DFT results

Zr2Al in I4/mcm, +3% uniaxial strain along [100]; PBEsol; volume per atom: 20.5 Å³/atom
ordered Mg0.5Hg0.5S in P-4m2; PBEsol; ΔH_f: -0.80 eV atom⁻¹
NaBaAgSnTe2S2 in C2; SCAN (remark: doubtful: it includes the strain energy of another functional's geometry); ΔH_f: -0.96 eV atom⁻¹
MgCaO2 in R-3m, on the lattice of MgCdO2; PBEsol; static dielectric constant ε_0: 12.8
Sn3NO4F3 in R3; r2SCAN+rVV10; ΔH_f: -1.42 eV atom⁻¹
LaMgPtGe2 in I-4m2; PET-OMat-S (machine-learned potential); incompressibility: 90 GPa
MgY2Al in Fm-3m; PET-OMAD-S (machine-learned potential); volume per atom: 24.2 Å³/atom
ordered Sr0.5Ca0.5O in R-3m; LDA; harmonic mean of the directional hole effective masses: 0.806 mₑ
AuAgCl6 in R-3; BEEF-vdW; lowest optical phonon frequency at Γ (imaginary shown as negative): 63.96 1/cm
Mn2GaSi in Immm; PBEsol; density of states within about 0.4 eV of the Fermi energy: 0.644 states/eV per atom; spin polarization near the Fermi level: -42.92 %; maximum zone-centre vibrational frequency of the computational cell: 334.7 1/cm; largest atomic spin magnetic moment: 2.036 μB
CoAl4 in I4/m; PBEsol; density of states within about 0.2 eV of the Fermi energy: 0.475 states/eV per atom; shear modulus (VRH average): 42.78 GPa; E_VRH: 114.9 GPa; C11: 192.6 GPa; C12: 85.14 GPa; C13: 85.50 GPa
BaSrMgB2O6 in Cm; mTASK; electron effective mass m*: 1.21 mₑ
Cd3In2GaP3Se3 in Cm, at 1 GPa; HSE06; distance from Cd to its farthest first-shell neighbor: 2.653 Å; volume change: -1.566 %
Mg2SO in Cmmm; MACE-MPA-0 (machine-learned potential); ΔH_f: -1.98 eV atom⁻¹
MgIn2SnAs4 in I-42m, at 0.5 GPa; HSE06; lowest optical phonon frequency at Γ (imaginary shown as negative): 61.20 1/cm
In2CO in R-3m; optB86b-vdW (remark: doubtful: it includes the strain energy of another functional's geometry); ΔH_f: -0.10 eV atom⁻¹